First-principles data

| Crystal | System | Functional | Remark | E_bind of O (isolated-atom reference, positive = stable against loss of the atom), same charge 0 with and without the atom [eV] | O binding energy with respect to the isolated atom, Fermi energy at the valence-band edge of Si (positive if binding is favourable) [eV] |
|---|---|---|---|---|---|
| SiO2 on (001)-oriented Si | Si dangling bond (backed by three Si, a model of the Pb1 centre) with added O near the interface, located in Si, interface 2 at a distance of 0.7 Å | DFT (r2SCAN) | one site in one model; the site was built around H, so may be tight; a lower structure may be missing; the passivant also bonds to other atoms; the defect moves or rebonds away from this site; a nearby site is lower; not checked against measurements | 4.99 | 4.99 |